When ScNaKF₅ in C2/c, monoclinic is calculated with DFT-r2SCAN, the hole effective mass along b is 9.2 m_0 and the hole effective mass at 6° from the a axis is 21 m_0.

When layered perovskite In₂La₂BaO₇ is calculated with DFT-r2SCAN, the m* of holes parallel to the (001) plane is 0.65 m_0.

When BaNaBS₃ in C2/m, monoclinic is calculated with DFT-r2SCAN, the hole effective mass along b is 0.60 m_0, the hole mass along the a-axis is 1.2 m_0 and the out-of-plane hole effective mass (⊥ ab) is 50 m_0.

We ran r²SCAN+rVV10 on TiLi₂Na₂Se₄ in I4̄2m, tetragonal and found that its m* of holes parallel to the (001) plane is 2.0 m_0 and its hole effective mass along c is 7.2 m_0.

We ran r²SCAN+U on CoMn₃P₄O₁₆ in Pm, monoclinic and found that its hole effective mass along b is 0.69 m_0, its hole effective mass at 9° from the a axis is 5.5 m_0 and its mh* (9° from c*) is 8.8 m_0.

When MoVLiO₄Cl in P2₁/m, monoclinic is calculated with r²SCAN+U, the hole effective mass along b is 7.6 m_0 and the effective hole mass 4° away from the [101] direction is 35 m_0.

When BiLaCl₆ in C2/m, monoclinic is calculated with r²SCAN+rVV10, the effective hole mass 2° away from the [101̄] direction is 0.73 m_0, the effective hole mass 2° away from the [101] direction is 0.98 m_0 and the hole effective mass along b is 4.6 m_0.

When Al₅AgSe₈ in P4̄2m, tetragonal is calculated with r²SCAN+rVV10, the m* of holes parallel to the (001) plane is 0.66 m_0.

We ran DFT-r2SCAN on CuLi₆B₄O₁₀ in P1̄, triclinic and found that its effective hole mass 16° away from the [11̄0] direction is 22 m_0.

When SnBaOS in Pbcm, orthorhombic is calculated with r²SCAN+rVV10, the hole effective mass along b is 3.5 m_0, the hole mass along the a-axis is 4.2 m_0 and the hole effective mass along c is 4.5 m_0.

When BeRb₂Cs₂Sb₂ in R3̄m, rhombohedral is calculated with r²SCAN+rVV10, the m* of holes parallel to the (001) plane is 2.3 m_0 and the hole effective mass along c is 13 m_0.

When CrRbCl₃ in P1̄, triclinic is calculated with r²SCAN+U+rVV10, the effective hole mass 10° away from the [011̄] direction is 13 m_0.